Computed values

1. RuCoGa2 in Fm-3m, neutral Ru-on-Ga antisite, 32-atom cell: r2SCAN+rVV10 (remark: doubtful) electronic DOS in a window of about ±0.4 eV centered on the Fermi energy 0.338 states/eV per atom, electron spin polarization in an energy window around EF 4.72 %, net μ_spin per cell 3.659 Bohr magnetons, largest local magnetic moment (spin contribution) 1.712 Bohr magnetons
2. Y5IrZn4 in P4/mmm: r2SCAN+SOC electronic DOS in a window of about ±0.4 eV centered on the Fermi energy 0.668 states/eV per atom
3. Pt7Ag5 in C2/m, #12: DFT (r2SCAN) electronic DOS in a window of about ±0.4 eV centered on the Fermi energy 0.593 states/eV per atom
4. FeMoO4 in F-43m, W substituting for Mo, 1 in 4: DFT (r2SCAN) (remark: doubtful: the run may have ended in a false, metastable or unconverged electronic or spin state) electronic DOS in a window of about ±0.4 eV centered on the Fermi energy 0.348 states/eV per atom, electron spin polarization in an energy window around EF -100 %
5. Sr2CaPd4In3 in C222, #21, Sr-site K, on 1 of 6 sublattice sites: AM05 electronic DOS in a window of about ±0.4 eV centered on the Fermi energy 0.523 states/eV per atom
6. FeAl6 in Cmcm, #63, Al-site Ni (site 3 of 3), on 1 of 24 sublattice sites: r2SCAN+rVV10 electronic DOS in a window of about ±0.4 eV centered on the Fermi energy 0.302 states/eV per atom
7. Sc5AsSe4 in Immm: DFT (r2SCAN) electronic DOS in a window of about ±0.4 eV centered on the Fermi energy 0.552 states/eV per atom
8. YPt9Ga2 in P4/mmm, #123: r2SCAN+SOC electronic DOS in a window of about ±0.4 eV centered on the Fermi energy 0.557 states/eV per atom
9. CuNiP in F-43m, #216, Ni-site Au, on 1 of 8 sublattice sites: DFT-PBEsol electronic DOS in a window of about ±0.4 eV centered on the Fermi energy 0.576 states/eV per atom
10. SrCu7O12 in Im-3: hybrid DFT (HSE06) electronic DOS in a window of about ±0.4 eV centered on the Fermi energy 0.210 states/eV per atom
11. Ta4WSe10 in Cm, #8: rVV10 electronic DOS in a window of about ±0.4 eV centered on the Fermi energy 0.510 states/eV per atom
12. CaCu2Zn3 in P6/mmm, #191, Ca-site Na, on 1 of 6 sublattice sites: DFT-PBEsol electronic DOS in a window of about ±0.4 eV centered on the Fermi energy 0.431 states/eV per atom
13. Ti3Pb in Cmcm, #63: SOGGA11 electronic DOS in a window of about ±0.4 eV centered on the Fermi energy 1.269 states/eV per atom
14. V5Sb4 in I4/m, #87, vanadium-site W (12-fold site), on 1 of 15 sublattice sites: WC electronic DOS in a window of about ±0.4 eV centered on the Fermi energy 0.741 states/eV per atom
15. SrPt2In2 in P-1, #2, In-site Pb (4-fold site), on 1 of 12 sublattice sites: HISS electronic DOS in a window of about ±0.4 eV centered on the Fermi energy 0.375 states/eV per atom
16. Be12W in I4/mmm, #139, neutral W-site vacancy, simulation box of 52 atoms: DFT (LDA) electronic DOS in a window of about ±0.4 eV centered on the Fermi energy 0.168 states/eV per atom